Computed values

EuCo2P2 in I4/mmm, (001) slab by RPBE → dissociation barrier of adsorbed N2 (RPBE) 1.86 eV, dissociative adsorption barrier of gas-phase N2 (RPBE) 1.60 eV, RPBE energy of N2 fragments coadsorbed on neighboring sites -1.94 eV, RPBE energy of the N2 dissociation transition state relative to the gas-phase molecule and clean surface 1.60 eV, non-dissociative N2 adsorption energy with the RPBE functional -0.26 eV
ThRe2B2 in Fddd, (111) slab by RPBE (remark: on (111), nearest to B and Re) → dissociation barrier of adsorbed N2 (RPBE) 1.04 eV, RPBE energy of N2 fragments coadsorbed on neighboring sites -2.14 eV
Tm2Mo2C3 in C2/m, (001) slab by RPBE → dissociation barrier of adsorbed N2 (RPBE) 1.47 eV, dissociative adsorption barrier of gas-phase N2 (RPBE) 0.74 eV, RPBE energy of N2 fragments coadsorbed on neighboring sites -1.35 eV, RPBE energy of the N2 dissociation transition state relative to the gas-phase molecule and clean surface 0.74 eV, non-dissociative N2 adsorption energy with the RPBE functional -0.73 eV